According to PBEsol on HSE06 geometries, Be on Ga's site next to Mg on Ga's site in β-Ga2O3 [C2/m] (charge -1, spin 1/2, on the Ga site with 4 O at a mean 1.84 Å and the Ga site with 6 O at a mean 2.00 Å, about C1 symmetry, nucleus: O with 1 Be at 1.73 Å, 1 Ga at 1.91 Å and 1 Mg at 2.17 Å, with the most spin) has an isotropic ¹⁷O hyperfine coupling a of -26.7 MHz, an axial ¹⁷O hyperfine coupling b (A∥ = a + 2b) of -88.5 MHz, a quadrupole coupling eQVzz/h of ¹⁷O of -7.01 MHz and a net spin on the atom (in its Voronoi cell) of 0.584 electrons. According to harmonic transition-state theory on r2SCAN+rVV10//rev-vdW-DF2, H2O(ads) → OH(ads) + H(ads) on acetylacetonate-covered Rh(211) (1.7 ligands/nm²) (1.78 nm² cell, acac: acetylacetonate) (remark: the same calculation in rev-vdW-DF2 missed its lab check on clean surfaces' barriers; the slab's lower magnetic state isn't used) has a log10 of the forward rate constant in s⁻¹ (200 °C) of 4.5, a log10 of the forward rate constant in s⁻¹ (300 °C) of 6.0, a log10 of the forward rate constant in s⁻¹ (400 °C) of 7.0 and a log10 of the backward rate constant in s⁻¹ (300 °C, per site at unit coverages) of 2.2. According to RPBE, the bound vacancy–bromine pair in Co [Fm-3m] (FM spin configuration) (remark: not checked against measurements; the small cell strains the interstitial, raising its energy) has a log10 of the vacancies per host atom needed to trap half of the Br (100 °C) of -63.6, a log10 of the vacancies per host atom needed to trap half of the Br (400 °C) of -35.1 and a log10 of the vacancies per host atom needed to trap half of the Br (800 °C) of -21.8. According to HSE, a substitutional magnesium dopant complexed with hydrogen in an interstitial position (Mg_C–H_i) in cubic diamond (C) (total magnetic moment 1 μB for q = 0 and 0 μB for q = -1) has a transition level above valence band (0/-1) of 2.03 eV and a transition level below conduction band (0/-1) of 3.27 eV. At the GGA-PBEsol level, a kink in a step parallel to the [1-11] direction on the (110) facet of AlNi [Pm-3m] (non-reconstructed vicinal (10 7 -2), kinks 11.6 Å apart, terraces 8.5 Å wide, Al-poor kink (ΔN_Al = −0.5 vs. crystal plus terraces), Ni site with CN = 9 (cutoff 2.98 Å)) shows an outward displacement from the bulk site (normal to the vicinal surface) of -0.17 Å, a mean change in its bond lengths from the bulk of -2.3 % and a centre of its occupied d states (relative to the Fermi level) of -1.75 eV. According to r2SCAN on HSE06 geometries, Cd on Sn's site in rutile SnO2 [P42/mnm] (charge -1, spin 1/2, about C2h symmetry, nucleus: Sn with 6 O at 1.99 to 2.08 Å, 2.04 Å from the atom with the most spin, mean of 2 alike) (remark: the isotropic part lacks core polarization) has an isotropic ¹¹⁹Sn hyperfine coupling a of 151 MHz and an axial ¹¹⁹Sn hyperfine coupling b (A∥ = a + 2b) of 0.96 MHz. According to r²SCAN, an O atom (bonded to 2 In and 1 Zn; to 2 In and 2 Zn without the defect; 1.71 Å from the defect) at interstitial H (charge -1; as a hydroxyl; nearest metals Zn at 2.5 Å, Zn at 2.7 Å, In at 2.8 Å, Zn at 2.8 Å and In at 3.1 Å) in amorphous In-Zn oxide (In:Zn = 1:2) (remark: such values missed their lab check; a learned potential made the glass; it may ionize in a larger cell; metals trap two of the electrons, and in HSE06 such forms are almost never as stable as charge +1; includes a lasting rearrangement of the glass) has a quadrupole coupling C_Q of ¹⁷O of 1.72 MHz and a field-gradient asymmetry η of 0.52. According to r2SCAN+rVV10, a surface O atom (bonded to H and Si, and to Si of the adsorbate; 3.3 Å below the adsorbate-free surface's top heavy atom) beside intact adsorbed SiCl2 on TMS-functionalized α-cristobalite SiO2(101) with 2.4 O-TMS and 2.4 OH per nm² (surface concentration Γ = 0.61 nm⁻²) (remark: one of several forms of this termination; at best metastable, as a reacted form is lower) has a bond length O-H of 0.97 Å, a bond length O-Si of 1.68 Å and a bond length O-Si (to the adsorbate) of 2.03 Å. According to PBEsol on HSE06 geometries, substitutional silicon on the aluminum site complexed with substitutional silicon on the aluminum site (Si_Al–Si_Al) in sapphire (Al2O3) (charge +1, spin 1/2, about C1 symmetry, nucleus: Al with 6 O at 1.84 to 1.98 Å, 3.36 Å from the atom with the most spin) (remark: this charge is never the stable one; the isotropic part lacks core polarization) has an isotropic ²⁷Al hyperfine coupling a of 25.1 MHz and an axial ²⁷Al hyperfine coupling b (A∥ = a + 2b) of 1.15 MHz. At the HISS level, a regular O atom near the interface of SiO2 on Si0.5Ge0.5(001) strained to Si (0.1 Å into the Si0.5Ge0.5 from interface 2, total charge +1, reaction: H in a bond of the channel → H on the interface's O) (remark: one path at one site in one model; not checked against measurements) shows a reaction energy (final less initial state) of 0.02 eV. According to r²SCAN, La-substituted R3m InGaZnO4 (Zn-site fraction 6.25%, dopant density 7.7×10²⁰ cm⁻³) (gallium and zinc occupying different crystal layers, neutral dopant superlattice, r2SCAN cell parameters of the undoped host, SOC excluded) (remark: not checked against measurements) has a shift of the valence band edge on doping (aligned at the host's cores) of -0.081 eV, a spectral weight kept by the valence band edge of 86 %, a share of the valence band edge on La of 0.1 %, a shift of the conduction band edge on doping (aligned at the host's cores) of 0.023 eV, a spectral weight kept by the conduction band edge of 96 % and a share of the conduction band edge on La of 0.4 %. At the RPBE-D3(0) on r2SCAN+rVV10 geometries level, O/1H-MoS2 (one O atom, free-standing monolayer, one top-side V_S) (transition-state structure for through-plane transport) (remark: bonds of the sheet break open; the guest pulls one of the sheet's atoms from its place) shows a net spin moment of 2 μB.